{"compound": "clean Ru(0001)", "system": "reaction Hf(NMe2)4 → C8H23HfN4* + H* (by C-H scission; Hf(NMe2)4 = tetrakis(dimethylamido)hafnium) at a full inhibitor layer of trichloro(propyl)silane (bound by Si(nPr)Cl3 → SiC3H7Cl* + 2 Cl*; 1.3 per nm²), cell footprint 1.57 nm²", "method": "r2SCAN+rVV10", "qB(reacting Ru, TS) from Bader charge analysis [e]": 0.10, "qB(reacting C, TS) from Bader charge analysis [e]": 0.20, "qB(reacting H, TS) from Bader charge analysis [e]": -0.04}